First-principles data

crystal & space group & system & method & remark & result \\
\hline
Ba2LaTaO6 & C2/m & As substituting for O (4-fold site), 1 in 24 & HSE06 & - & theoretical gap between filled and empty levels 1.835 eV; net spin moment of the cell 1 μB; largest spin moment on one atom 0.328 μB \\
monoclinic Zn$_2$MnO$_3$ & No. 9 & Se-for-O substitution (Se$_{O}$) (site 1 of 3), 1 in 18 & WC & - & theoretical gap between filled and empty levels 0.000 eV \\
orthorhombic AlGa$_5$P$_3$Sb$_3$ & No. 25 & neutral vacancy on the P sublattice (V$_{P}$) (site 3 of 3), 24-atom cell & HSE06 & - & theoretical gap between filled and empty levels 0.000 eV \\
In2Ga4P3As3 & P1 & neutral As-on-In antisite (next to 2 As and 2 P), 24-atom cell & r2SCAN & - & theoretical gap between filled and empty levels 0.063 eV \\
monoclinic Cr$_5$KSe$_8$ & No. 12 & neutral vacancy on the Cr sublattice (V$_{Cr}$) (site 3 of 3), 28-atom cell & M06-SX & doubtful & theoretical gap between filled and empty levels 0.000 eV; net spin moment of the cell 24 μB \\
monoclinic SrTeO$_4$ & No. 15 & - & PBEsol & doubtful: two programs disagree under PBEsol & theoretical gap between filled and empty levels 1.648 eV \\
InGa3PSb3 & P1 & As substituting for Sb (next to 3 Ga and 1 In), 1 in 12 & r2SCANh & doubtful & theoretical gap between filled and empty levels 0.056 eV \\
rhombohedral Sb$_4$Te$_3$ & No. 166 & Br-for-Te substitution (Br$_{Te}$) (3-fold site), 1 in 12 & optB88-vdW & - & theoretical gap between filled and empty levels 0.000 eV \\
trigonal Zn$_3$CdS$_3$Te & No. 156 & - & HSE06 & - & theoretical gap between filled and empty levels 0.051 eV \\
trigonal ordered In$_{0.75}$Ga$_{0.25}$Se & No. 156 & Zn-for-Ga substitution (Zn$_{Ga}$), 1 in 4 & rev-vdW-DF2 & doubtful: the moment doesn't fit the electron count, so bands are partly filled on this k-mesh & theoretical gap between filled and empty levels 0.000 eV \\
monoclinic AlIn$_7$P$_2$Sb$_6$ & No. 6 & Ti-for-In substitution (Ti$_{In}$) (site 3 of 7), 1 in 14 & AM05 & - & theoretical gap between filled and empty levels 0.000 eV \\
Ga6AlAs4Sb3 & Cm & neutral Sb vacancy (site 3 of 3), 42-atom cell & r2SCAN & - & theoretical gap between filled and empty levels 0.000 eV \\
Cd6HgS4Se3 & R3m & neutral S interstitial, 42-atom cell & LDA & - & theoretical gap between filled and empty levels 0.125 eV \\
In2Ga3Al2Sb7 & Imm2 & neutral Al interstitial, 28-atom cell & HSE12 & - & theoretical gap between filled and empty levels 0.000 eV \\
tetragonal GaIn$_2$As$_2$Sb & No. 119 & Cd-for-In substitution (Cd$_{In}$), 1 in 10 & PBEsol & - & theoretical gap between filled and empty levels 0.000 eV \\
monoclinic BiInO$_4$ & No. 13 & - & rMS-RPBEl & - & theoretical gap between filled and empty levels 0.148 eV \\
trigonal Zn$_2$Cu$_2$Sr$_3$Sb$_4$ & No. 164 & Au-for-Cu substitution (Au$_{Cu}$), 1 in 8 & HSE03 & - & theoretical gap between filled and empty levels 0.000 eV \\
high-pressure clinoenstatite (MgSiO$_3$) & No. 15 & Fe-for-Si substitution (Fe$_{Si}$), 25% Fe & r2SCAN+rVV10 & - & theoretical gap between filled and empty levels 0.946 eV \\
antifluorite Mg$_2$C & - & Rh-for-Mg substitution (Rh$_{Mg}$), 6.25% Rh & vdW-DF-cx & - & theoretical gap between filled and empty levels 0.000 eV \\
tetragonal SbVO$_4$ & No. 109 & neutral vanadium antisite on the Sb site, 24-atom cell & PBE0 & doubtful: the run may have ended in a false, metastable or unconverged electronic or spin state & theoretical gap between filled and empty levels 0.000 eV \\
rhombohedral Hg$_3$CdSe$_3$Te & No. 160 & I-for-Te substitution (I$_{Te}$), 1 in 4 & HSE06 & - & theoretical gap between filled and empty levels 0.000 eV \\
rhombohedral Ba$_2$NH & No. 160 & O-for-N substitution (O$_{N}$), 1 in 7 & B3LYP & - & theoretical gap between filled and empty levels 0.000 eV \\
tetragonal TlKTe$_2$ & No. 140 & Sn-for-Tl substitution (Sn$_{Tl}$), 1 in 8 & BEEF-vdW & - & theoretical gap between filled and empty levels 0.000 eV \\
Ti2Sn2SSe7 & P3m1 & neutral Se vacancy (site 3 of 7), 36-atom cell & OFR2 & - & theoretical gap between filled and empty levels 0.132 eV \\